Simulation summary

According to r²SCAN, N on O's site in amorphous In-Ga oxide (In:Ga = 1:5) (charge +1, as N bonded to an O, with O bonded to Ga at 1.99 Å, Ga at 2.19 Å, In at 2.37 Å, and N bonded to Ga at 1.91 Å, Ga at 1.91 Å) (remark: a learned potential made the glass) has an O–N bond distance of 1.550 angstrom, an ω_max of the defect (harmonic, host fixed) of 730 cm^-1, a Bader effective charge of that O of -0.92 e and a Bader effective charge of that N of -0.91 e.